2H-WS₂ (P63/mmc) doped on the S site to P/(P + S) = 6.25% (2.3×10²¹ cm⁻³), bulk layered crystal, periodic array of neutral dopants, at the undoped r2SCAN+rVV10 lattice, no spin-orbit coupling by HSE06 on r2SCAN+rVV10 geometries (remark: not checked against measurements) -> valence band maximum relative to the Fermi level in the undoped crystal with the same hole density and a uniform neutralising background 0.773 eV
2H-MoS2 (P63/mmc) with Nb on 2% of the Mo sites (3.7×10²⁰ cm⁻³), bulk layered crystal, periodic array of neutral dopants, at the undoped r2SCAN+rVV10 lattice, no spin-orbit coupling by r2SCAN on r2SCAN+rVV10 geometries (remark: not checked against measurements) -> E_V − E_F 0.224 eV, depth of E_F below the CB edge 1.230 eV
silicon-doped InP (F-43m) with a dopant concentration of 6.1×10²⁰ atoms/cm³ (3.12% of the phosphorus replaced), periodic array of neutral dopants, at the undoped r2SCAN+rVV10 lattice, no spin-orbit coupling by LAK on r2SCAN geometries (remark: not checked against measurements) -> E_V − E_F 0.141 eV, depth of E_F below the CB edge 1.667 eV
Ge (Fd-3m) doped with 0.781 at.% substitutional Tl (3.4×10²⁰ cm⁻³), periodic array of neutral dopants, at the undoped r2SCAN lattice, no spin-orbit coupling, conduction band edge taken at L by r²SCAN (remark: not checked against measurements) -> Fermi level penetration into the valence band (rigid bands of the pure host, same hole density) 0.214 eV, electronic density of states at E_F from the undoped band structure, held rigid with the same number of valence band holes 2.6e+21 per eV per cm³